First-principles data

* an O vacancy near the interface of amorphous Al2O3 on monolayer WSe2, 5.5 Å into the amorphous Al2O3 from interface 2, at a site bonded to 3 Al: r²SCAN+rVV10 (remark: one site in one model; shallow levels aren't counted; includes a wider rearrangement of the stack; a lower structure may be missing) stable charge with the Fermi level at the VBM of monolayer WSe2 2 e, stable charge with the Fermi level at the CBM of monolayer WSe2 0.00 e
* Se vacancy with added F near the interface of h-BN on monolayer WSe2, z = 1.6 Å into the WSe2 monolayer, with z = 0 at interface 1: TASK (remark: one site in one model; shallow levels aren't counted; includes a wider rearrangement of the stack) stable charge with the Fermi level at the VBM of monolayer WSe2 1 e, stable charge with the Fermi level at the CBM of monolayer WSe2 0.00 e